When a Mg2Cr8Ir4Pd9Ag(001) slab (P4/mmm) is calculated with r²SCAN (remark: on the MgAg side of (001), C next to Ag, O to Ag and Mg), the barrier to splitting gaseous CO2 in r2SCAN is 0.67 eV, the energy of CO2's fragments side by side in r2SCAN is 0.48 eV and the transition-state energy for splitting CO2 in r2SCAN is 0.67 eV.
We ran r²SCAN on the (11-20) surface of In2Bi (P63/mmc) (remark: on (11−20), next to In) and found that its barrier to splitting gaseous CO2 in r2SCAN is 1.4 eV, its barrier to splitting adsorbed CO2 in r2SCAN is 1.48 eV and its transition-state energy for splitting CO2 in r2SCAN is 1.40 eV.
When the (101) surface of Rh3In5GaTe (Fmm2) is calculated with r²SCAN (remark: on the In2Ga side of (101), C next to Rh, O to Ga and In), the barrier to splitting gaseous CO2 in r2SCAN is 0.43 eV, the barrier to splitting adsorbed CO2 in r2SCAN is 0.66 eV and the transition-state energy for splitting CO2 in r2SCAN is 0.43 eV.
We ran r²SCAN on a LiCu3(0001) slab (P63/mmc) (remark: on the second side of (0001), C next to Cu, O to Cu and Li) and found that its barrier to splitting gaseous CO2 in r2SCAN is 0.28 eV, its transition-state energy for splitting CO2 in r2SCAN is 0.28 eV and its energy of CO2's fragments side by side in r2SCAN is 0.19 eV.